Ni_PtV_Se defect pair in a free-standing 1T-PtSe$_2$ monolayer / rev-vdW-DF2 (remark: depends on the cell's size; a lower bound, as the guest's own compounds aren't counted; not checked against measurements) / defect formation energy in the neutral charge state, Pt-rich limit, bulk fcc Ni as the Ni reservoir: 1.65 eV / defect formation energy in the neutral charge state, Se-rich limit, bulk fcc Ni as the Ni reservoir: 1.21 eV
monoclinic (P21/c) Hf0.5Zr0.5O2 with Pr on 18.8% of the cation sites and compensating vacancies on 4.69% of the O sites, stress-free, one quasi-random Hf13Zr13Pr6O61 cell / r2SCAN+rVV10 / density ρ: 7.576 g/cm3 / effective frequency of the polar phonons: 314 cm-1